{"compound": "LaNi2Sn2", "space_group": "No. 139", "method": "r²SCAN", "V/N [Å³/atom]": 21}
{"compound": "TiSiO4", "space_group": "P2", "method": "rigid-ion Morse (force field)", "V/N [Å³/atom]": 16}
{"compound": "elpasolite Cs2KInF6", "method": "CHGNet 0.3.0 (machine-learned potential)", "V/N [Å³/atom]": 21}
{"compound": "Pb2SnTiO6", "space_group": "P4mm", "method": "GGA-PBEsol", "V/N [Å³/atom]": 13}